DFT results

| crystal | space group | method | result |
|---|---|---|---|
| Pt2RhSi | Fmmm | r²SCAN | mean interband ε2 from 800 to 2500 nm 40 |
| Cu2InIrO6 | C2/c | r²SCAN | nearest neighbours (Cu–O) 1.89 Å; nearest neighbours (Ir–O) 1.89 Å; nearest neighbours (In–O) 2.15 Å |
| Na3AcPu2S6 | C2/m | HSE | calculated band gap 2.76 eV |
| La6Sb2AsTe3 | C2/m | r2SCAN+rVV10 | band centre from the Fermi level (filled shells, Sb 5p) -2.41 eV; electrons per atom (filled shells, As 4s) 1.5; band centre from the Fermi level (filled shells, As 4s) -10.62 eV; electrons per atom (filled shells, As 4p) 3.8; band centre from the Fermi level (filled shells, As 4p) -2.65 eV; electrons per atom (filled shells, Te 5s) 1.6 |